Simulation summary

[DFT-HSE06] double perovskite MgLa2PtO6(010) slab, thickness t = 5.6 Å: ⟨d_NN⟩ = 2.033 Å, slab thickness between the outermost nuclei = 4.840 Å, shortest interatomic distance = 1.925 Å